Computed values

When a (100)-oriented film of InAg5Au4 (around 7 Å in thickness, indices relative to the ordered structure's axes) is calculated with TM (remark: doubtful), the density of electronic states g(E) within roughly 0.2 eV on either side of the Fermi level is 0.226 states/eV per atom.
When the (10-11) surface of PtAg2 (P-3m1) (4.6 Å film) is calculated with HISS, the calculated band gap is 0.00 eV.
We ran r²SCAN+rVV10 on the TaTiO4(001) surface (#14) (thickness t = 10.1 Å) and found that its max. atomic spin moment ms is 0.682 μ_B.
When the Al5CuRu4(110) surface (#83) (thickness t = 9.3 Å) is calculated with hybrid DFT (HSE06), the calculated band gap is 0.00 eV.